- delafossite YCuO2 (space group R-3m): WC mean atomic volume 15.2 Å³ per atom